compound; system; theory; remark; result
solid Fe(C14H16) (C14H16 has SMILES CC(CCc1ccc[cH-]1)c1ccc[cH-]1); P21/c molecular crystal with 4 formula units in the primitive unit cell; rev-vdW-DF2; "this method missed its lab check on differences between like compounds; melting and decomposition are ignored; this method overstates metal-organics' vapor pressures, on average over tenfold; this functional's sublimation energies depend on the pseudopotentials"; "log10 vapour pressure (Pa) at 25 °C -0.6; log10 vapour pressure (Pa) at 75 °C 1.7; log10 vapour pressure (Pa) at 125 °C 3.5; T_sub(P_vap = 1 Torr) 358 K"
crystal of (tBuC5H4)2WH2; molecular crystal, P-1 symmetry, primitive-cell Z = 2, hypothetical structure with the Mo analogue as template; r²SCAN+rVV10//rev-vdW-DF2; "the same calculation in rev-vdW-DF2 missed its lab check on differences between like compounds; melting and decomposition are ignored"; "log10 vapour pressure (Pa) at 25 °C -4.2; log10 vapour pressure (Pa) at 75 °C -1.1; log10 vapour pressure (Pa) at 125 °C 1.1; log10 vapour pressure (Pa) at 175 °C 2.9; T_sub(P_vap = 1 Torr) 425 K"